Simulation summary

DFT (PBE) run on Cd₄Se₃S (space group P4̄3m) finished: shear modulus (VRH average) = 15.26 GPa, aggregate Young's modulus Y (VRH) = 41.31 GPa, mixing enthalpy with respect to F4̄3m CdS and F4̄3m CdSe = 4.424 meV/atom
PET-MAD-S 1.6 (machine-learned potential) run on ThSc₃As₄ (space group Pm3̄m) finished: shear modulus (VRH average) = 59.59 GPa, aggregate Young's modulus Y (VRH) = 147.8 GPa, max. Γ phonon freq. (computed cell) = 241.9 cm⁻¹, mixing enthalpy with respect to Fm3̄m ThAs and Fm3̄m ScAs = 87.91 meV/atom, Poisson's ratio νH in the Hill approximation = 0.240, longitudinal wave speed cL in a polycrystal = 5.381 km s⁻¹
PET-MAD-S 1.6 (machine-learned potential) run on In₄AsP₂Sb (space group P4̄2m) finished: shear modulus (VRH average) = 25.22 GPa, aggregate Young's modulus Y (VRH) = 65.89 GPa, max. Γ phonon freq. (computed cell) = 290.6 cm⁻¹, mixing enthalpy with respect to P4̄3m In₄P₃Sb and P4̄3m In₄As₃Sb = 0.371 meV/atom, Poisson's ratio νH in the Hill approximation = 0.306, empirical-model Hv = 3.809 GPa
PET-MAD-S 1.6+D3(BJ) (machine-learned potential) run on In3P2As (space group Imm2) finished: shear modulus (VRH average) = 27.71 GPa, aggregate Young's modulus Y (VRH) = 72.59 GPa, Poisson's ratio νH in the Hill approximation = 0.310, empirical-model Hv = 4.184 GPa, longitudinal wave speed cL in a polycrystal = 4.449 km s⁻¹, transverse sound velocity vt of the polycrystalline aggregate = 2.335 km s⁻¹
PET-OMat-S (machine-learned potential) run on Fe2NiO3 (space group I4/mmm) finished: shear modulus (VRH average) = 42.64 GPa, aggregate Young's modulus Y (VRH) = 116.8 GPa, elastic tensor component C11 = 210.7 GPa, elastic tensor component C12 = 101.8 GPa, elastic tensor component C13 = 134.2 GPa, elastic tensor component C33 = 190.5 GPa
DFT (PBEsol) run on MgCdTe2 (space group I-42d) finished: shear modulus (VRH average) = 12.67 GPa, aggregate Young's modulus Y (VRH) = 34.25 GPa, elastic tensor component C11 = 48.51 GPa, elastic tensor component C12 = 33.24 GPa, elastic tensor component C13 = 33.43 GPa, elastic tensor component C33 = 49.25 GPa
vdW-DF-cx run on NaCl-type calcium sulfide finished: shear modulus (VRH average) = 42.79 GPa, aggregate Young's modulus Y (VRH) = 104.1 GPa, elastic tensor component C11 = 141.9 GPa, elastic tensor component C12 = 20.85 GPa, elastic tensor component C44 = 33.83 GPa, Poisson's ratio νH in the Hill approximation = 0.216
PET-OMAD-S (machine-learned potential) run on Nb3Au (space group Pm-3n) finished: shear modulus (VRH average) = 55.17 GPa, aggregate Young's modulus Y (VRH) = 150.0 GPa, elastic tensor component C11 = 306.8 GPa, elastic tensor component C12 = 114.0 GPa, elastic tensor component C44 = 37.30 GPa, Poisson's ratio νH in the Hill approximation = 0.360
MACE-MPA-0 (machine-learned potential) run on K3AuO (space group Pm-3m) finished: shear modulus (VRH average) = 10.85 GPa, aggregate Young's modulus Y (VRH) = 27.08 GPa, elastic tensor component C11 = 36.95 GPa, elastic tensor component C12 = 8.41 GPa, elastic tensor component C44 = 9.02 GPa
DFT (PBE) run on CuPt-ordered InGaP2 (space group R3m) finished: shear modulus (VRH average) = 38.32 GPa, aggregate Young's modulus Y (VRH) = 96.27 GPa, elastic tensor component C11 = 120.7 GPa, elastic tensor component C12 = 39.15 GPa, elastic tensor component C13 = 34.02 GPa, elastic tensor component C33 = 137.1 GPa
PET-OMAD-S (machine-learned potential) run on rock-salt ScN (space group Fm-3m) finished: shear modulus (VRH average) = 162.2 GPa, aggregate Young's modulus Y (VRH) = 379.6 GPa, elastic tensor component C11 = 404.2 GPa, elastic tensor component C12 = 85.39 GPa, elastic tensor component C44 = 164.2 GPa, Poisson's ratio νH in the Hill approximation = 0.170
DFT (PBE) run on MgCuPI (space group Pmm2) finished: shear modulus (VRH average) = 7.31 GPa, aggregate Young's modulus Y (VRH) = 20.58 GPa, Poisson's ratio νH in the Hill approximation = 0.408
rigid-ion Morse (force field) run on Mg₄ZnO₅ (space group C2/m) finished: shear modulus (VRH average) = 103.0 GPa, aggregate Young's modulus Y (VRH) = 257.8 GPa, Poisson's ratio νH in the Hill approximation = 0.251, longitudinal wave speed cL in a polycrystal = 8.515 km s⁻¹, transverse sound velocity vt of the polycrystalline aggregate = 4.912 km s⁻¹, elastic Debye temperature θD = 768.5 K
PET-MAD-S 1.6 (machine-learned potential) run on Hf₆Al₂CN (space group C2/m) finished: shear modulus (VRH average) = 91.16 GPa, aggregate Young's modulus Y (VRH) = 221.7 GPa, max. Γ phonon freq. (computed cell) = 566.5 cm⁻¹, mixing enthalpy with respect to Cmcm Hf₃AlN and Cmcm Hf₃AlC = -0.221 meV/atom, Poisson's ratio νH in the Hill approximation = 0.216, longitudinal wave speed cL in a polycrystal = 4.719 km s⁻¹
SevenNet-0 (machine-learned potential) run on Au₂AlSn (space group P6̄m2) (remark: doubtful: it relaxed to a cell whose proportions differ from the given one's by over 8%) finished: shear modulus (VRH average) = 3.97 GPa, aggregate Young's modulus Y (VRH) = 11.71 GPa, elastic tensor component C11 = 73.65 GPa, elastic tensor component C12 = 72.14 GPa, elastic tensor component C13 = 75.06 GPa, elastic tensor component C33 = 96.79 GPa
PET-OMat-S (machine-learned potential) run on MnFe2 (space group P-3m1) finished: shear modulus (VRH average) = 75.50 GPa, aggregate Young's modulus Y (VRH) = 199.8 GPa, elastic tensor component C11 = 330.3 GPa, elastic tensor component C12 = 138.5 GPa, elastic tensor component C13 = 107.7 GPa, elastic tensor component C33 = 326.8 GPa